Relaxed structures from a DFT study of the gas-phase protolysis HfCl3F + HCl → HfCl4 + HF

They can include metastable forms and fragments. Learned potentials proposed many of the starting structures.

The products' complex (4 Cl, 1 F, 1 H and 1 Hf atoms, singlet), relaxed in ωB97X-D3(BJ):
7
pbc="F F F"
Hf 0.141 0.483 -0.351
Cl 1.343 1.713 -1.896
Cl 0.262 1.819 1.545
Cl -1.961 0.371 -1.334
F -0.908 -1.075 1.241
Cl 1.432 -1.514 -0.342
H -0.309 -1.798 1.136
